DFT results

When the Frank partial of vacancy type in GaP (F-43m) (Burgers vector 1/3⟨111⟩, line along ⟨110⟩, fault plane (111), lowest core structure found, dipole array with cores 17 Å apart) is calculated with r2SCAN meta-GGA (remark: not checked against measurements), the shortest Ga-P bond (at the P core) is 2.28 Å, the longest Ga-P bond (at the P core) is 2.52 Å, the shortest P-P bond (at the P core) is 2.21 Å and the longest P-P bond (at the P core) is 2.28 Å.
We ran HSE06 on r²SCAN+rVV10 geometries on the 180° domain wall on (110) in polar orthorhombic (Pca21) Hf0.5Zr0.5O2 (a twin that exchanges a and b, by the operation (b,-a,-c), cations ordered in planes that alternate along c) (remark: not checked against measurements) and found that its computed band gap (of a single domain, on the supercell's k-mesh) is 5.64 eV, its computed band gap (with the walls, on the supercell's k-mesh) is 5.39 eV, its valence band edge relative to a single domain's is 0.08 eV and its conduction band edge relative to a single domain's is -0.17 eV.
We ran PBEsol on HSE06 geometries on a N–H defect pair (N_O–H_i) in hafnon (hafnium silicate) (charge +1, spin 1/2, about C1 symmetry, nucleus: H with 1 N at 1.03 Å and 1 Hf at 2.55 Å, part of the defect, 1.03 Å from the atom with the most spin) (remark: this charge is never the stable one) and found that its isotropic ¹H hyperfine coupling a is -33.9 MHz, its axial ¹H hyperfine coupling b (A∥ = a + 2b) is 21.6 MHz and its net spin on the atom (in its Voronoi cell) is 0.028 electrons.
When vanadium (V, which isn't a vacancy) on Hf's site in HfO2 (Pca21) is calculated with HSE06 hybrid DFT (remark: less sure for a partly filled d or f shell; the host's gap may be too narrow; this method missed its lab check), the transition level above valence band (+1/0) is 1.71 eV, the transition level below conduction band (+1/0) is 4.37 eV, the transition level above valence band (0/-1) is 2.48 eV, the transition level below conduction band (0/-1) is 3.59 eV, the transition level above valence band (-1/-2) is 4.60 eV and the transition level below conduction band (-1/-2) is 1.47 eV.
We ran r²SCAN + transition-state theory with r²SCAN vibrations on Al3Ni (Pnma) (0.2 at.% excess Ni) (remark: this method missed its lab check on diffusion in compounds; leaves out a mechanism that could be faster; a lower path may exist) and found that its Arrhenius activation energy at 300 °C of the net-transport (not tracer) diffusivity of whole formula units (along a) is 1.83 eV, its log10 of the net-transport (not tracer) diffusivity of whole formula units in cm²/s at 100 °C (along a) is -26.9, its log10 of the net-transport (not tracer) diffusivity of whole formula units in cm²/s at 300 °C (along a) is -18.2, its log10 of the net-transport (not tracer) diffusivity of whole formula units in cm²/s at 400 °C (along a) is -15.8, its prefactor of the net-transport (not tracer) diffusivity of whole formula units (along a) is 0.008 cm²/s and its activation volume of the net-transport (not tracer) diffusivity of whole formula units (along a) is 0.83 atomic volumes.
We ran scalar-relativistic r²SCAN on an isolated Na⁰–Tc⁰ atom pair (positive sign corresponds to δ+ on Tc, lowest electronic state obtained) and found that its dipole moment (0.2 Å apart) is -0.66 D, its dipole moment (0.25 Å apart) is 3.40 D, its dipole moment (0.3 Å apart) is 3.68 D, its dipole moment (0.35 Å apart) is 4.73 D, its dipole moment (0.4 Å apart) is 5.83 D and its dipole moment (0.45 Å apart) is 0.09 D.
We ran LAK with a full core hole on r²SCAN geometries on an O atom (of a hydroxyl; neighbours Ga at 1.90 Å (which has 4 O), Ga at 2.15 Å (5 O); H at 0.970 Å; 0.97 Å from the defect) at interstitial H (charge +1; as a hydroxyl; nearest metals Ga at 2.4 Å, Ga at 2.6 Å, Ga at 2.6 Å, Ga at 3.1 Å and Ga at 3.4 Å) in Ga2O3 in the amorphous state (1 eV smearing, energy calibration from the experimental ZnO peak position) (remark: such values missed their lab check; a learned potential made the glass; includes a lasting rearrangement of the glass) and found that its onset of the O K-edge absorption (where the cross-section reaches 0.25 Mb) is 534.06 eV, its centroid of the O K-edge absorption (over 528 to 548 eV) is 539.41 eV, its peak energy of the O K-edge absorption (1st of 2 peaks) is 536.1 eV and its peak energy of the O K-edge absorption (2nd of 2 peaks) is 540.8 eV.
We ran RPBE//rev-vdW-DF2 on beta1-NiZn (remark: not checked against measurements) and found that its harmonic free energy of formation at 200 °C is -0.216 eV/atom, its harmonic free energy of formation at 300 °C is -0.213 eV/atom and its harmonic free energy of formation at 400 °C is -0.209 eV/atom.
When the reaction HfCp(NMe2)3 → Hf(C5H5)(NMe2)2* + NMe2* (opening one of the surface's Si-O bonds; HfCp(NMe2)3 = (cyclopentadienyl)tris(dimethylamido)hafnium) on F-terminated amorphous SiO2 (4.1 F nm⁻²) (1.45 nm² supercell) is calculated with r²SCAN+rVV10 (remark: one patch of a glass that a learned potential made; the slab has a lower form), the Bader charge of the reacting Si atom at the transition state is 3.30 e, the Bader charge of the reacting O atom at the transition state is -1.59 e, the Bader charge of the reacting Hf atom at the transition state is 2.41 e and the Bader charge of the reacting N atom at the transition state is -1.48 e.
We ran HSE06 hybrid DFT on an O vacancy holding two H (charge +1; as two H on metals; the missing O was bonded to 2 In and 2 Zn; nearest metals In at 2.0 Å, In at 2.2 Å, Zn at 2.2 Å, Zn at 2.3 Å and Ga at 3.4 Å) in low-density amorphous structure of InGaZnO4 at 5.24 grams per cubic centimetre (remark: not checked against measurements; a learned potential made the glass) and found that its energy relative to the mean of the two neighbouring charge states (positive if this form is never stable) is 2.35 eV.
When an O atom (bonded to 3 Ir of the surface) of reacted O3 (split into O2 (on Ir) and O (on Ir)) on Ir(111), with a quarter layer of O in fcc hollows (2×2) (coverage 0.98 per nm²) is calculated with r²SCAN ΔSCF on r²SCAN+rVV10 geometries (remark: not checked against measurements; other products may be lower), the core-level O 1s binding-energy shift (relative to O bonded to O in gaseous O3, after adding the adsorbate-free surface's work function) is -5.97 eV, the initial-state part of the O 1s shift (relative to O bonded to O in gaseous O3, after adding the adsorbate-free surface's work function) is -0.60 eV and the final-state (screening) part of the O 1s shift (relative to O bonded to O in gaseous O3, after adding the adsorbate-free surface's work function) is -5.37 eV.
We ran ωB97M-V/SMD//B3LYP-D4 on HF-induced splitting of Si(OSiH3)(OH)2-OSiH3 (SiO2 model cluster) at its Si–O bond under aqueous conditions (associative attack at 1 molar etchant, with 4 more water molecules included explicitly) (remark: this method missed its lab check) and found that its electronic energy of the reactant complex relative to the separated reactants is -46.6 kJ/mol, its electronic energy of the first transition state relative to the separated reactants (Si-F forms) is -21.1 kJ/mol, its electronic energy of the first intermediate relative to the separated reactants (adduct) is -41.8 kJ/mol, its electronic energy of the second transition state relative to the separated reactants (H transfer) is -34.8 kJ/mol, its electronic energy of the second intermediate relative to the separated reactants (adduct) is -36.3 kJ/mol and its electronic energy of the third intermediate relative to the separated reactants (adduct) is -34.8 kJ/mol.
We ran CCSD(T)//PBE0-D3(BJ) on the gas-phase reaction MoO2(Me-amd)2 → MoO(Me-amd)2 + O (Me-amd: N,N'-dimethylacetamidinato) (remark: not checked against measurements) and found that its bond dissociation enthalpy at 298 K is 498.3 kJ/mol.
When gaseous TaOBr2⁻ (singlet, anion of: dibromooxotantalum) is calculated with ωB97X-D3(BJ), the zero-point energy is 0.111 eV.
We ran r2SCAN meta-GGA on an excess Bi atom in non-crystalline SiO2 (net charge +3, mean of per-cell minimum-energy sites) (remark: this method missed its lab check; a learned potential made the glass) and found that its distance from Bi to its nearest atom is 2.15 Å.
When a full inhibitor layer of thiophene (bound by thiophene → C4H3S* + ½ H2) on Cu(111) (clean surface) (4.7 molecules per nm² in a 1.48 nm² surface cell) is calculated with r²SCAN+rVV10 (remark: the full layer is unfavourable at 200 °C and 100 Pa), the work function is 3.19 eV.